When gaseous Ru(NH2)(hfac)(CO)2⁻ (doublet, anion of: amidodicarbonyl(hexafluoroacetylacetonato)ruthenium) is calculated with ωB97X-D3(BJ), the Hirshfeld charge on the Ru atom is 0.32 e, the Hirshfeld charge on the amido ligand is -0.33 e, the Hirshfeld charge on the hexafluoroacetylacetonato ligand is -0.60 e, the least positive Hirshfeld charge on one carbonyl ligand is -0.21 e, the most positive Hirshfeld charge on one carbonyl ligand is -0.19 e and the Hirshfeld spin population on the Ru atom is 0.89.